* orthorhombic tungsten tin sulfide (WSnS4) (space group Pmmn), two-dimensional (2D) nanosheet, 1 layer: rVV10 formation energy from the elements -0.32 eV per atom
* orthorhombic InGa4P4Sb (space group Imm2): SCAN+rVV10 (remark: doubtful: it includes the strain energy of another functional's geometry) formation energy from the elements -0.31 eV per atom
* cubic ordered PuSb0.75P0.25 (space group Pm-3m): r²SCAN formation energy from the elements -1.11 eV per atom
* tetragonal Rb2AsOF5 (space group I4mm): r²SCAN formation energy from the elements -2.55 eV per atom
* Au2Sn3 (space group R-3c): AM05 (remark: doubtful: it includes the strain energy of another functional's geometry) formation energy from the elements -0.01 eV per atom
* rhombohedral zirconium niobium chromium carbide (ZrNb2CrC4) (space group R3m): GGA-PBEsol formation energy from the elements -0.49 eV per atom
* orthorhombic barium tin chloride (Ba3SnCl2) (space group Immm): PET-OMat-S (machine-learned potential) formation energy from the elements -1.60 eV per atom
* monoclinic lithium aluminum gallium oxide (Li3AlGa2O6) (space group Cm): HSE formation energy from the elements -2.12 eV per atom
* orthorhombic B6AlInSb6As2 (space group Fmm2): MACE-MPA-0 (machine-learned potential) formation energy from the elements 0.25 eV per atom
* orthorhombic Ti-Ru-Al compound TiRu3Al2 (space group Cmmm): OFR2 (remark: doubtful: it includes the strain energy of another functional's geometry) formation energy from the elements -0.73 eV per atom
* tetragonal Mn-Fe-Co-Ni compound MnFeCoNi (space group I-4m2): GGA-PBEsol formation energy from the elements 0.02 eV per atom
* rhombohedral Cu-Al compound CuAl4 (space group R-3m): HSE (remark: doubtful: it includes the strain energy of another functional's geometry) formation energy from the elements -0.04 eV per atom